According to LDA, thortveitite-type scandium disilicate(110) surface (slab thickness = 5.1 Å) has an ionization energy of 7.23 eV.
At the r2SCAN level, WTaN<sub>2</sub>(11-20) surface [P3m1] (slab thickness = 4.5 Å) (remark: doubtful: it includes the strain energy of another functional's geometry) shows a γ<sub>surf</sub> of 1.38 J m⁻².
According to PBEsol, GaScMgO<sub>4</sub>(11-20) surface [R3m] (slab thickness = 8.2 Å) (remark: doubtful: the cells may differ in a second way, such as a distortion that only some of them made, so their differences needn't come from the stated change) has an ionization energy of 5.70 eV.
According to PBEsol, the (100) surface of Nb2WMo2 [C2/m] (19.5 Å film) has a γ<sub>surf</sub> of 2.95 J m⁻².
According to rev-vdW-DF2, a 2D sheet of NbSSe [P6<sub>3</sub>mc] (1-layer-thick film) has a cleavage energy E<sub>cl</sub> of 0.46 J m⁻².
At the optB88-vdW level, TiCs<sub>2</sub>BrI<sub>4</sub>Cl [Cm] shows an enthalpy of formation of -1.75 eV/atom.
According to Stillinger-Weber (force field), Cd<sub>3</sub>STe<sub>2</sub> [I-4m2] has an atomic volume of 30.7 Å³ per atom.
At the PBEsol level, BiSn(001) surface [Cmce] (slab thickness = 13.0 Å) shows an E<sub>vac</sub> − E<sub>F</sub> of 4.08 eV.
At the PBEsol level, Ni substituting for Ru in LaRuSi [P4/nmm] (1 in 8) shows an a-axis lattice constant of 4.163 Å, a unit-cell parameter c of 7.097 Å, a mean dopant–neighbour distance over the 4 closest atoms of 2.403 Å and a lattice volume change on a per-atom basis of -1.165 %.
At the revTPSS level, marcasite-type ruthenium diantimonide(100) surface [Pnnm] (slab thickness = 15.0 Å) shows an E<sub>vac</sub> − E<sub>F</sub> of 4.57 eV.
According to rVV10, an arsenic substitutional on germanium in ordered Si<sub>0.5</sub>Ge<sub>0.125</sub>Sn<sub>0.375</sub> [Cm] (1 of 4 replaced) has a D(E) averaged from about 0.4 eV below to about 0.4 eV above E<sub>F</sub> of 0.137 states/eV per atom.
At the SevenNet-l3i5 (machine-learned potential) level, ordered Mg<sub>0.5</sub>Cd<sub>0.5</sub>Ga<sub>2</sub>O<sub>4</sub> [F-43m] shows a Voigt–Reuss–Hill shear modulus of 58.01 GPa, an E<sub>VRH</sub> of 155.2 GPa, a highest zone-center phonon frequency of the computed cell of 699.7 1/cm, a mixing enthalpy with respect to Fd-3m MgGa<sub>2</sub>O<sub>4</sub> and Fd-3m CdGa<sub>2</sub>O<sub>4</sub> of 13.60 meV per atom, an isotropic Poisson ratio (VRH) of 0.338 and a speed of sound (longitudinal, polycrystalline) of 6.481 km s⁻¹.
According to PBEsol, GeSi<sub>2</sub>O<sub>6</sub> [C2] has a calculated largest energy gap near the Fermi level of 4.678 eV and a calculated HOMO-LUMO gap of 4.678 eV.
At the LDA level, Al<sub>3</sub>Ru<sub>2</sub>(001) surface [I4/mmm] (slab thickness = 14.2 Å) (remark: doubtful: the k-mesh, or the interpolation on it, may be too coarse) shows an E<sub>vac</sub> − E<sub>F</sub> of 3.46 eV.
According to PBEsol, a bismuth substitutional on molybdenum (site 1 of 2) in ordered W<sub>0.25</sub>Mo<sub>0.75</sub>S<sub>2</sub> [Imm2] (1 of 6 replaced) (remark: doubtful: it includes the strain energy of another functional's geometry) has a substitutional energy of 6.66 eV.
According to revPBE, MoW<sub>2</sub>Si<sub>6</sub> [Fmmm] (remark: doubtful) has a D(E) averaged from about 0.2 eV below to about 0.2 eV above E<sub>F</sub> of 0.080 states/eV per atom.
At the r2SCAN level, a neutral phosphorus vacancy defect (site 3 of 5) in ordered In<sub>0.2</sub>Ga<sub>0.6</sub>Al<sub>0.2</sub>P [R3m] (40 atoms per supercell) (remark: doubtful) shows a calculated largest energy gap near the Fermi level of 0.331 eV.
At the MACE-MPA-0+D3(BJ) (machine-learned potential) level, ordered BiSbS<sub>1.5</sub>Te<sub>1.5</sub> [C2/m] shows a Voigt–Reuss–Hill shear modulus of 14.50 GPa, an E<sub>VRH</sub> of 37.46 GPa and an isotropic Poisson ratio (VRH) of 0.292.
At the PBE level, ordered SrNiSi<sub>0.5</sub>Ge<sub>0.5</sub> [Pmm2] (remark: doubtful: it includes the strain energy of another functional's geometry) shows an enthalpy of formation of -0.40 eV/atom.
According to PET-OMat-S (machine-learned potential), NbTa<sub>2</sub>N<sub>3</sub> [P-62c] (remark: without LO-TO splitting) has a top zone-centre optical mode of 664 1/cm.
Experiment gives bulk GaAs (F-43m) a band gap of 1.4 eV (300 K). According to PBE0@PBE, WZ gallium arsenide(11-20) surface (slab thickness = 8.1 Å) has a calculated E<sub>g</sub> (direct) of 2.880 eV.
According to PBE+D3(BJ), a 2D sheet of vanadium diselenide [P-3m1] (1-layer-thick film) (remark: not the ground state) has a total magnetic moment per atom of 0.18 μB/atom.
At the PBEsol level, Co<sub>2</sub>MoB<sub>4</sub>(001) surface [Immm] (slab thickness = 6.2 Å) shows a γ<sub>surf</sub> of 2.72 J m⁻².
According to revTPSS, NiPtFe<sub>6</sub> [P-6m2] has a total magnetic moment per atom of 2.20 μB/atom.